First-principles data

| Crystal | Symmetry | Case | Method | Remark | Result |
|---|---|---|---|---|---|
| the gas-phase ligand exchange MoOCl4 + Si2H6 → MoH(O)Cl3 + SiH3SiH2Cl | - | - | PBE0-D3(BJ)//ωB97X-D3(BJ) | not checked against measurements | enthalpy change from reactants to products at 298 K -32.1 kJ mol⁻¹ |
| β-Ga2O3(010), hydroxylated, terminal OH 5.8 nm⁻², bridging OH 5.8 nm⁻² | - | reaction O-GaMe2* + N2O → O-GaMe(OMe)* + N2 (oxidant's insertion; following O-H* + GaMe3 → O-GaMe2* + CH4; the grafted Ga is bonded to one O and one OH of the surface), slab model with a 1.37 nm² lateral cell | rev-vdW-DF2//r2SCAN+rVV10 | not checked against measurements | Ea (relative to the adsorbed state) 1.98 eV; relative energy of the transition state (zero = separated reactants) 1.69 eV; reverse barrier from the adsorbed products 4.53 eV; max(Ej − Ei) over all states i and later states j of the reaction path, including the desorbed state 1.98 eV |
| SiO2/Si0.75Ge0.25(110) strained to Si | - | interstitial H (charge -1; at the interface; nearest its centre are H at 0.0 Å, Si at 1.5 Å and O at 2.7 Å) in a stack | PBEsol on HSE06 geometries | atoms' shifts narrowly missed their lab check; one small model of the interface | defect-induced Si 2p core-level binding energy shift (initial-state approximation, single atom at 3.7 Å from the defect centre, lower-valued of 2 groups there) -0.26 eV; defect-induced Si 2p XPS binding energy shift in the initial-state approximation for the one atom of the higher-valued of 2 types located 3.7 Å from the center of the defect -0.11 eV; defect-induced Si 2p BE shift in the initial-state approximation (one atom, 3.9 Å from the defect center) -0.14 eV |
| the reaction RuO(PhEt)* → RuO* + PhEt* on Ru(10-11) | - | PhEt: ethylbenzene | harmonic transition-state theory on optB88-vdW//rev-vdW-DF2 | the same calculation in rev-vdW-DF2 missed its lab check on barriers | log10 k_fwd (s⁻¹) at 200 °C 11.1; log10 k_fwd (s⁻¹) at 300 °C 11.4; log10 k_fwd (s⁻¹) at 400 °C 11.6; log10 of the reverse rate constant in s⁻¹ at 300 °C, per site at unit coverages 8.8 |
| SiBr3I adsorbed on Si-terminated ZrSi2(021) (axes c < a < b) | - | - | optB88-vdW//rev-vdW-DF2 | the same calculation in rev-vdW-DF2 missed its lab check on binding energies | free energy of adsorption with harmonic vibrational contributions at 200 °C and 10 Pa 0.45 eV; free energy of adsorption with harmonic vibrational contributions at 300 °C and 10 Pa 0.71 eV; free energy of adsorption with harmonic vibrational contributions at 400 °C and 10 Pa 0.97 eV |
| bare W(110) vs. amorphous Si3N4, NH2 and NH densities 4.3 and 4.3 nm⁻² | - | initial uptake of MoCl5 after the inhibitor iodoethane (100 Pa; a full layer wherever it stays), p_precursor = 10 Pa | transition-state theory on optB88-vdW//r2SCAN+rVV10 (no better than guessing on published processes) | r2SCAN+rVV10 missed its lab check on sticking probabilities; first steps on ideal surfaces, not a film's selectivity; one patch of a glass that a learned potential made; the limits are for a further step that takes 1 s or no time; the slab has a lower form; this approach missed its lab check on selectivity; uptake on Si3N4 may be too high; uptake on W(110) is rough | minimum log10 ratio of the uptake rate on W(110) to that on Si3N4 at 400 °C -3.5; minimum log10 ratio of the uptake rate on W(110) to that on Si3N4 at 550 °C -5.9; upper limit of log10 of the uptake rate on W(110) over that on Si3N4 at 400 °C 0.0; upper limit of log10 of the uptake rate on W(110) over that on Si3N4 at 550 °C 0.4 |
| Si(100)-p(2×2) (clean, buckled dimers) | - | surface Si atom (bonded to 3 Si, and to Al of the adsorbate; 0.1 Å below the adsorbate-free surface's top heavy atom; one of 2 alike) beside reacted AlMe3 (split into C2H6Al (on Si) and CH3 (on Si)), at a coverage of 0.85/nm² | PBEsol ΔSCF on r2SCAN+rVV10 geometries | its lab check passed, but had no case like this; other products may be lower | BE(Si 2p3/2) relative to E_vac of the surface prior to adsorption (single-line experimental calibration) 103.81 eV; Si 2p3/2 core-level shift with respect to the substrate line -0.53 eV |
| gaseous BH(OH2) | - | name: aquahydridoboron | binary-encounter-Bethe (BEB) theory on Hartree-Fock orbitals with an ωB97M-V threshold | not checked against measurements; a structure keeps a stray imaginary mode | total EI cross section (50 eV) 5.67 Å²; total EI cross section (70 eV) 5.73 Å²; total EI cross section (100 eV) 5.41 Å²; total EI cross section (200 eV) 4.16 Å²; total EI cross section (500 eV) 2.41 Å²; total EI cross section (1000 eV) 1.46 Å² |
| Cu substituted at the W position in non-crystalline W50Si20N30 | - | averaged over sites | RPBE on r2SCAN geometries | not checked against measurements; a learned potential made the glass; the glass settled further at some sites; some hops differ from the host atom's; sites were chosen for an easy hop of the host's atom | binding energy with an adjacent tungsten vacancy, positive when binding is favorable 0.42 eV; Q − Q_self for the vacancy hop, with W as the self-diffusing atom (barrier difference less binding) -1.45 eV |
| L10 PtZn | - | geometry optimized at the r²SCAN level | HSE06 | - | ⟨vF⟩ 14.4 ×10⁵ m/s |
| gaseous SiH2Me | - | name: dihydrido(methyl)silicon | ωB97X-D3(BJ) | - | ZPE correction 1.407 eV; harmonic frequency of the softest vibrational mode 188 cm^-1; maximum harmonic wavenumber ν̃_max 3154 cm^-1 |
| amorphous HfSiO4 | - | reaction Si-O + H2 → Si-H + H-O of one molecule with one Si-O bond, at one 1.62 Å bond picked as typical, with the attacked Si bonded to 4 O, and the leaving O to 2 Si at an angle of 133° to the bond, at the transition state | r2SCAN+rVV10 | a learned potential made the glass | imaginary vibrational frequency with the remaining glass atoms frozen 1021 cm^-1; distance between the attacked Si and the leaving O 1.91 Å; Si–H attack distance (target atom to the attacking atom of the molecule) 1.65 Å; attacking hydrogen–transferred hydrogen separation 1.06 Å; separation between the departing oxygen and the hydrogen being transferred 1.18 Å |
| unsupported (-111) nanosheet comprising 8 cationic layers of m-Hf0.5Zr0.5O2 (P21/c) | - | Hf and Zr alternating plane by plane, 4 surface O swapped for 2 F apiece on each side of a cell of area 44 Å² | one-shot HSE06 on r2SCAN+rVV10 orbitals and geometries | not checked against measurements; the k-mesh can miss a band edge | electron affinity (E_vac − bulk EC), higher-E_vac face 5.21 eV; bulk-referenced electron affinity (lower-vacuum-level side) 4.90 eV |
| hybrid organosilica glass (SiCOH) with CH2 substituted for one in four bridging oxygens (simulation cell Si32C16O48H32) | - | reaction Si-O + HBr → Si-Br + H-O of one molecule with one Si-O bond, for one representative 1.6 Å Si–O bond, attacked Si coordinated by 4 O, leaving O by 2 Si, Si–O–Si angle 158° | transition-state theory on r2SCAN+rVV10 | not checked against measurements; the glass is a bond-switching model; may be several orders of magnitude too high; the attacked bond doesn't fully break; no tunnelling or back reaction | log10 of the reaction rate constant k in s⁻¹ at 25 °C, starting from the molecular precursor state beside the bond -23.1; log10 of the reaction rate per bond in s⁻¹ at 25 °C, in equilibrium with the gas at 1 bar -24.3 |
| RuAl | Pm-3m, No. 221 | slip by 1/2[1-11] on the (110) plane | PBEsol on r2SCAN geometries | not checked against measurements | γ_usf with in-plane atomic positions held fixed and relaxation along the plane normal 1110 mJ/m²; GSFE at full slip (normal relaxation only) 685 mJ/m² |
| AlMe2Cl adsorbed on bare amorphous InGaZnO4 | - | molecular adsorbate, areal density 0.86 nm⁻² | RPBE-D3//r2SCAN+rVV10 | not checked against measurements; one small patch, and a learned potential made the glass; counts from the monomer, though the vapour can be largely dimers; at best metastable, as a reacted form is lower in r2SCAN+rVV10 | adsorption energy (negative if bound) -2.54 eV |
| monoclinic HfO2 | P21/c, No. 14 | S(O), 3-coordinate O site, mean O–Hf bond length 2.08 Å, spin-only moments 0 μB (charge 0) and 1 μB (charge -1) | HSE06 | - | acceptor ionization energy (0/−) 5.59 eV; trap depth Ec − Et (0/−) 0.13 eV |
| oxygen vacancy near the interface of silicon (001) with Si4O5N2 | - | 0.3 Å into the amorphous Si4O5N2 from interface 1, total charge 0, reaction: Si-Si + NH3 → Si-NH2 + H-Si | HISS | one path at one site in one model; an end point may not be fully relaxed; not checked against measurements | final-state energy, EFS, with the bare neutral site and NH3 in the gas phase as the energy zero -1.01 eV |
| MeSH adsorbed on bare β-Mo2N(001) | - | molecular adsorbate, areal density 0.69 nm⁻² | vdW-DF2 | the same calculation in r2SCAN+rVV10 missed its lab check; the surface is metastable, as it has a lower form; at best metastable, as a reacted form is lower in r2SCAN+rVV10 | adsorption energy (negative if bound) -0.96 eV |
| non-crystalline SiCN hydrogenated to 21 at.% H (cell formula Si46N32C26H28) | - | one CH4 molecule, at the saddle point, passing through a ring of 7 Si, 5 C and 2 N at one cell's bottleneck, centered 1.33 Å from the nearest atom of the glass before gas insertion, closest approach H to H 1.50 Å | r2SCAN+rVV10 | the glass is a bond-switching model; bonds of the glass change; for the intact gas, which may also react with the glass | highest harmonic frequency of the guest (host atoms fixed) 3300 cm^-1; 2nd highest harmonic frequency from the guest-only partial Hessian 3260 cm^-1; guest harm. vib. freq. (3rd highest, glass fixed) 3190 cm^-1; 4th highest harmonic frequency of the guest (host atoms fixed) 3060 cm^-1; 5th highest harmonic frequency of the guest (host atoms fixed) 1610 cm^-1; 6th highest harmonic frequency of the guest (host atoms fixed) 1580 cm^-1 |
| amorphous In-Ga-Zn-O (In:Ga:Zn = 3:1:2) | - | Ga atom (with a share of the trapped electrons; neighbours O at 1.85, 1.88 and 1.90 Å; nearest metal In at 2.55 Å; 1.7 Å from the defect) at an O vacancy (charge 0; the missing O was bonded to 1 In, 1 Ga and 2 Zn; nearest metals Ga at 1.7 Å, In at 1.9 Å, Zn at 2.4 Å, Zn at 2.9 Å and Zn at 2.9 Å) | r2SCAN ΔSCF | not checked against measurements; a learned potential made the glass; includes a lasting rearrangement of the glass | Ga 2p core-level binding energy shift relative to the Ga average in the defect-free film -0.16 eV |
| CH3CH2NHCH3(ads) → CH3NHCH2CH2(ads) + H(ads) on NiSi(111) with mixed Ni/Si termination | - | - | harmonic transition-state theory on r2SCAN+rVV10//rev-vdW-DF2 | the same calculation in rev-vdW-DF2 missed its lab check on barriers | log10 k_fwd (s⁻¹) at 200 °C -1.3; log10 k_fwd (s⁻¹) at 300 °C 1.0; log10 k_fwd (s⁻¹) at 400 °C 2.6; log10 of the reverse rate constant in s⁻¹ at 300 °C, per site at unit coverages -4.0; reactive sticking coefficient at 300 °C (log10) -1.3 |
| Al3V | I4/mmm, No. 139 | Al–V vacancy pair, tetragonal D0_22-ordered, space group I4/mmm (No. 139) | RPBE | the same calculation in r2SCAN missed its lab check on diffusion in compounds; a lower path may exist; uses lower magnetic states in which it wasn't relaxed | in-plane migration energy Em (⊥ c) 1.91 eV; sum of defect formation energy and basal-plane migration barrier, stoichiometric crystal at 300 °C 4.50 eV; migration barrier along c 2.61 eV; activation energy for diffusion along c (formation + migration), stoichiometric crystal at 300 °C 5.20 eV; diffusion barrier along [001] with the lowest metastable state along the pathway as the energy zero 2.48 eV |
| bare W(100) | - | one impact of a neutral 25 eV He atom, incident along the normal, on a line that passes 1.41 Å from W at the top and 1.74 Å from W at the top, slab at 0 K | r2SCAN molecular dynamics | not checked against measurements; one trajectory, not a mean | no. of slab bonds still broken at the end 0.00 |
| RhGa3 | Cmcm, No. 63 | after r2SCAN structural relaxation, unit cell with a < c < b | PBEsol + Boltzmann transport with a constant mean free path | the same calculation in r2SCAN missed its lab check | nH(295 K) from the magnitude of the mean Hall coefficient 2.65 ×10²² cm⁻³; Hall mobility per nm of mean free path at 295 K 1.50 cm2/V·s |
| gas-phase DEA channel As(CF3)2 + e⁻ → As(CF3) + CF3⁻ | - | - | r2SCAN-D4//ωB97X-D3(BJ) | not checked against measurements | thermochemical threshold at 0 K 0.87 eV |
| gas-phase DEA channel Ga(NCO)2 + e⁻ → Ga(NCO)⁻ + NCO | - | - | CCSD(T)//ωB97X-D3(BJ) | not checked against measurements | thermochemical threshold at 0 K 1.70 eV |
| Hf0.5Zr0.5O2 with the antipolar Pbca structure | - | on a (111) polar-phase template at -3% epitaxial strain, in its own energetically favored orientation, one Hf16Zr16O64 quasirandom configuration | HSE06 on r2SCAN+rVV10 geometries | not checked against measurements | highest occupied level relative to that of the polar Pca2_1 film, aligned at the anions -0.11 eV; conduction band minimum relative to that of the polar Pca21 film (aligned at the anions) -0.13 eV |
| monoclinic ZrO2 | - | W(Zr), total magnetization (μB): 1 for q = +1, 2 for q = 0 | r2SCAN | this method missed its lab check | trap level Et − Ev (+/0) 2.87 eV; donor ionization energy (+/0) 1.28 eV |
| pair of neutral Li and Si atoms in vacuum | - | Φ = V/VC, with VC the bare-nucleus Coulomb repulsion, lowest electronic state found | scalar-relativistic r2SCAN | not checked against measurements | Coulomb screening function at an internuclear distance of 0.6 Å 0.0900; Coulomb screening function at an internuclear distance of 0.7 Å 0.0636; Coulomb screening function at an internuclear distance of 0.8 Å 0.0461; Coulomb screening function at an internuclear distance of 0.9 Å 0.0345; Coulomb screening function at an internuclear distance of 1 Å 0.0267; Coulomb screening function at an internuclear distance of 1.1 Å 0.0210 |
| TiAl | P4/mmm | free-standing 1.83 nm thick (001) film, indices of the four-atom cell, 9 atomic layers, both faces Al-terminated, 300 K, current along [1-10] | PBEsol on rescaled r2SCAN geometries | not checked against measurements | ballistic conductance per unit width 16.7 G₀/nm; G_ballistic/A 0.711 ×10¹⁵ S/m²; Sharvin conductance per unit area relative to the bulk value 0.801; ratio of electrical conductivity to that of the bulk for a common constant relaxation time 0.689 |
| CH4* → CH3* + H* on Cu(111) | - | - | rev-vdW-DF2 | - | C-H bond length in the transition state (breaking bond) 1.74 Å; rigid-slab imaginary frequency at the first-order saddle point, given as a positive number 883 cm^-1; q_Bader(ads) at the TS -0.20 e; ΔZPE‡ (forward) -0.15 eV |